amorphous TiO2 with 4.1 OH/nm², reaction O-H* + RuCpEt(CO)2 → O-RuEt(CO)2* + CpH (RuCpEt(CO)2 = dicarbonyl(cyclopentadienyl)(ethyl)ruthenium), 1.46 nm² supercell, gas pressure 10 Pa; transition-state theory on HSE06-D3(BJ)//r²SCAN+rVV10 (remark: r2SCAN+rVV10 missed its lab check on sticking probabilities; a higher saddle may lie on the way; one patch of a glass that a learned potential made; with estimated vibrations); log10 of the net rate per site in s⁻¹, ignoring competing reactions (150 °C): -6.8; log10 of the net rate per site in s⁻¹, ignoring competing reactions (250 °C): -5.2; log10 of the net rate per site in s⁻¹, ignoring competing reactions (350 °C): -4.2; log10 of the net rate per site in s⁻¹, ignoring competing reactions (450 °C): -3.5
amorphous SiO2 with 4.1 OH/nm², reaction O-H* + Hf(NO3)4 → O-Hf(NO3)3* + HNO3, 1.45 nm² supercell, gas pressure 10 Pa; transition-state theory on HSE06-D3(BJ)//r²SCAN+rVV10 (remark: r2SCAN+rVV10 missed its lab check on sticking probabilities; one patch of a glass that a learned potential made; the slab has a lower form); log10 of the net rate per site in s⁻¹, ignoring competing reactions (150 °C): 0.6; log10 of the net rate per site in s⁻¹, ignoring competing reactions (250 °C): 0.1; log10 of the net rate per site in s⁻¹, ignoring competing reactions (350 °C): -0.3; log10 of the net rate per site in s⁻¹, ignoring competing reactions (450 °C): -0.5
amorphous HfO2 with 6.7 OH/nm², reaction Hf(NMe2)4 → HfC8H24N4(H)* (in which the surface's O-H bond parts, with what it took from the surface in brackets; Hf(NMe2)4 = tetrakis(dimethylamido)hafnium) at a full inhibitor layer of pyrrole (bound by pyrrole + OH* → C4H4N* + H2O; 3.3 per nm²), less one molecule per cell,, 1.19 nm² supercell, gas pressure 10 Pa; transition-state theory on ωB97M-V//r²SCAN+rVV10 (remark: not checked against measurements; a product has no bond to the surface, and might desorb; from a constrained structure, not a true saddle; one patch of a glass that a learned potential made; the product can fall back, so it assumes a further step that takes 1 s; with estimated vibrations); log10 of the net rate per site in s⁻¹, ignoring competing reactions (150 °C): -0.6; log10 of the net rate per site in s⁻¹, ignoring competing reactions (250 °C): -4.2; log10 of the net rate per site in s⁻¹, ignoring competing reactions (350 °C): -6.9
clean (111) surface of copper, reaction BuCHCH2 → C6H11* + H* (by C-H scission; BuCHCH2 = 1-hexene), 0.88 nm² supercell, gas pressure 10 Pa; transition-state theory on r²SCAN+rVV10 (remark: this method missed its lab check on sticking probabilities; assumes that the H is carried off); log10 of the net rate per site in s⁻¹, ignoring competing reactions (150 °C): 1.4; log10 of the net rate per site in s⁻¹, ignoring competing reactions (250 °C): 1.0; log10 of the net rate per site in s⁻¹, ignoring competing reactions (350 °C): 0.8; log10 of the net rate per site in s⁻¹, ignoring competing reactions (450 °C): 0.6
bare Mo(110), reaction Ru(tmm)(CO)3 → C7H5O3Ru* + H* (by C-H scission; Ru(tmm)(CO)3 = tricarbonyl(trimethylenemethane)ruthenium), 1.12 nm² cell, gas at 10 Pa; transition-state theory on rev-vdW-DF2//r²SCAN+rVV10 (remark: this method missed its lab check on sticking probabilities; assumes that the H is carried off; the adsorbed molecule has a nearly broken bond; with estimated vibrations); log10 of the net rate per site in s⁻¹, ignoring competing reactions (150 °C): 4.2; log10 of the net rate per site in s⁻¹, ignoring competing reactions (250 °C): 4.2; log10 of the net rate per site in s⁻¹, ignoring competing reactions (350 °C): 4.1; log10 of the net rate per site in s⁻¹, ignoring competing reactions (450 °C): 4.1
silicon (100) surface, 2×1 dimer reconstruction, with one hydrogen atom on each dimer atom, reaction Hf(NEtMe)4 → Hf(NEtMe)3* + NEtMe* (opening one of the surface's Si-Si bonds; Hf(NEtMe)4 = tetrakis(ethylmethylamido)hafnium), 1.18 nm² supercell, gas pressure 10 Pa; transition-state theory on rev-vdW-DF2//r²SCAN+rVV10 (remark: this method missed its lab check on sticking probabilities; crowded by its periodic images; the product can fall back, so it assumes a further step that takes 1 s; with estimated vibrations); log10 of the net rate per site in s⁻¹, ignoring competing reactions (150 °C): -14.7; log10 of the net rate per site in s⁻¹, ignoring competing reactions (250 °C): -15.0; log10 of the net rate per site in s⁻¹, ignoring competing reactions (350 °C): -15.1; log10 of the net rate per site in s⁻¹, ignoring competing reactions (450 °C): -15.3
hydroxylated ZrO2(-111) in the monoclinic phase, with 4.5 bridging OH/nm², reaction [C2H3O2]* + Zr(NMe2)4 → NMe2* + [C2H3O2]Zr(NMe2)3* (Zr(NMe2)4 = tetrakis(dimethylamido)zirconium) at a full inhibitor layer of acetic acid (bound by AcOH + OH* → C2H3O2* + H2O; 4.5 per nm²), less one molecule per cell,, 1.33 nm² supercell, gas pressure 10 Pa; transition-state theory on r²SCAN+rVV10 (remark: not checked against measurements; from a constrained structure, not a true saddle; in the adsorbed product the ligand only bridges to the surface; the constraint may raise the top; the product can fall back, so it assumes a further step that takes 1 s; with estimated vibrations); log10 of the net rate per site in s⁻¹, ignoring competing reactions (150 °C): -13.5; log10 of the net rate per site in s⁻¹, ignoring competing reactions (250 °C): -15.0; log10 of the net rate per site in s⁻¹, ignoring competing reactions (350 °C): -16.0
amorphous Al2O3 with 7.2 OH/nm², reaction O-H* + Mo(NtBu)2(NMe2)2 → O-Mo(NtBu)(NHtBu)(NMe2)2* (Mo(NtBu)2(NMe2)2 = bis(tert-butylimido)bis(dimethylamido)molybdenum), 2.22 nm² supercell, gas pressure 10 Pa; transition-state theory on ωB97M-V//r²SCAN+rVV10 (remark: r2SCAN+rVV10 missed its lab check on sticking probabilities; a lower path may exist; a proton moves first, over the path's highest saddle; includes a surface proton's move; one patch of a glass that a learned potential made; the product can fall back, so it assumes a further step that takes 1 s; the product is barely a minimum; the slab has a lower form); log10 of the net rate per site in s⁻¹, ignoring competing reactions (150 °C): -0.6; log10 of the net rate per site in s⁻¹, ignoring competing reactions (250 °C): -4.1; log10 of the net rate per site in s⁻¹, ignoring competing reactions (350 °C): -6.7; log10 of the net rate per site in s⁻¹, ignoring competing reactions (450 °C): -8.6
amorphous Ta2O5 with 4.7 OH/nm², reaction O-H* + MoCl5 → O-MoCl4* + HCl at a full inhibitor layer of acetylacetone (enol) (bound by Hacac + OH* → C5H7O2* + H2O; 3.1 per nm²), 1.27 nm² supercell, gas pressure 10 Pa; transition-state theory on optB88-vdW//r²SCAN+rVV10 (remark: not checked against measurements; one patch of a glass that a learned potential made; the slab has a lower form; with estimated vibrations); log10 of the net rate per site in s⁻¹, ignoring competing reactions (250 °C): -1.9; log10 of the net rate per site in s⁻¹, ignoring competing reactions (400 °C): -1.5; log10 of the net rate per site in s⁻¹, ignoring competing reactions (550 °C): -1.3
clean (0001) surface of ruthenium, reaction Ru(EtCp)2 → C14H17Ru* + H* (by C-H scission; Ru(EtCp)2 = bis(ethylcyclopentadienyl)ruthenium) at a full inhibitor layer of benzenethiol (bound by PhSH → C6H5* + S* + ½ H2; 1.9 per nm²), less one molecule per cell,, 1.57 nm² supercell, gas pressure 10 Pa; transition-state theory on rev-vdW-DF2//r²SCAN+rVV10 (remark: not checked against measurements; an unconfirmed saddle; assumes that the H is carried off; no path to this product was searched; the inhibitors move aside, over an unknown barrier; with estimated vibrations); log10 of the net rate per site in s⁻¹, ignoring competing reactions (150 °C): -0.6; log10 of the net rate per site in s⁻¹, ignoring competing reactions (250 °C): 1.9; log10 of the net rate per site in s⁻¹, ignoring competing reactions (350 °C): 2.1
amorphous Si3N4 with 4.3×10¹⁴ cm⁻² NH2 and 4.3×10¹⁴ cm⁻² NH, reaction [C5H7O2]* + Hf(NO3)4 → NO3* + [C5H7O2]Hf(NO3)3 at a full inhibitor layer of acetylacetone (enol) (bound by Hacac + NH2* → C5H7O2* + NH3; 3.4 per nm²), less one molecule per cell,, 1.16 nm² supercell, gas pressure 10 Pa; transition-state theory on optB88-vdW//r²SCAN+rVV10 (remark: not checked against measurements; from a constrained structure, not a true saddle; its edge-sharing tetrahedra may be unusually reactive; one patch of a glass that a learned potential made; the separated products may be too high; the slab has a lower form; with estimated vibrations); log10 of the net rate per site in s⁻¹, ignoring competing reactions (150 °C): -20.2; log10 of the net rate per site in s⁻¹, ignoring competing reactions (250 °C): -14.0; log10 of the net rate per site in s⁻¹, ignoring competing reactions (350 °C): -11.9
disordered RuO2 on Ru(0001) with an OH density of 3.8 nm⁻² (ruthenium native-oxide model), reaction Ru(tmm)(CO)3 → Ru(CO)3* + tmm* (Ru(tmm)(CO)3 = tricarbonyl(trimethylenemethane)ruthenium), 1.57 nm² supercell, gas pressure 10 Pa; transition-state theory on r²SCAN+rVV10 (remark: this method missed its lab check on sticking probabilities; includes a change of the surface's moments; one patch of a glass that a learned potential made; the adsorbed molecule has a nearly broken bond; the product can fall back, so it assumes a further step that takes 1 s; with estimated vibrations); log10 of the net rate per site in s⁻¹, ignoring competing reactions (150 °C): -11.6; log10 of the net rate per site in s⁻¹, ignoring competing reactions (250 °C): -9.7; log10 of the net rate per site in s⁻¹, ignoring competing reactions (350 °C): -9.4; log10 of the net rate per site in s⁻¹, ignoring competing reactions (450 °C): -10.0
clean (110) surface of tungsten, reaction MoCl5 → MoCl5* (between the inhibitors) at a full inhibitor layer of ethanol (bound by EtOH → C2H5O* + ½ H2; 6.7 per nm²), less one molecule per cell,, 1.48 nm² supercell, gas pressure 10 Pa; transition-state theory on rev-vdW-DF2//r²SCAN+rVV10 (remark: not checked against measurements; each molecule is taken to wait as the bound ion; from a constrained structure, not a true saddle; the adsorbed precursor is ionized, so this holds only at about one per cell; the inhibitors move aside, over an unknown barrier; the reference layer relaxed to a lower form; the top may be a constrained point on the way into the layer; with estimated vibrations); log10 of the net rate per site in s⁻¹, ignoring competing reactions (250 °C): 3.4; log10 of the net rate per site in s⁻¹, ignoring competing reactions (400 °C): 4.0; log10 of the net rate per site in s⁻¹, ignoring competing reactions (550 °C): 3.6
clean TiN(100), reaction RuO4 → RuO3* + O* at a full inhibitor layer of acetylacetone (enol) (bound by Hacac → C5H7O2* + ½ H2; 3.4 per nm²), less one molecule per cell,, 1.78 nm² supercell, gas pressure 10 Pa; transition-state theory on r²SCAN+rVV10 (remark: not checked against measurements; from a constrained structure, not a true saddle; its electronic state is in doubt; other bonds change too; with estimated vibrations); log10 of the net rate per site in s⁻¹, ignoring competing reactions (150 °C): 4.3; log10 of the net rate per site in s⁻¹, ignoring competing reactions (250 °C): 4.3; log10 of the net rate per site in s⁻¹, ignoring competing reactions (350 °C): 4.2
Cu2O(100) slab with 5.6 bridge-bonded OH per nm² (native Cu oxide model), reaction [C2H5O]* + MoCl5 → Cl* + [C2H5O]MoCl4 at a full inhibitor layer of ethanol (bound by EtOH + OH* → C2H5O* + H2O; 5.6 per nm²), 1.43 nm² supercell, gas pressure 10 Pa; transition-state theory on HSE06-D3(BJ)//r²SCAN+rVV10 (remark: not checked against measurements; from a constrained structure, not a true saddle; its electronic state is in doubt; other bonds change too; the adsorbed precursor is ionized, so this holds only at about one per cell; with estimated vibrations); log10 of the net rate per site in s⁻¹, ignoring competing reactions (250 °C): 2.0; log10 of the net rate per site in s⁻¹, ignoring competing reactions (400 °C): 1.6; log10 of the net rate per site in s⁻¹, ignoring competing reactions (550 °C): 1.4